Calculated properties

BaYMn2O6 [C2/m, No. 12] by r2SCAN+U → elastic modulus c44 93.6 GPa, elastic modulus c55 94.0 GPa, elastic modulus c66 113 GPa, elastic modulus c15 -7.2 GPa, elastic modulus c25 -12.5 GPa, elastic modulus c35 -1.0 GPa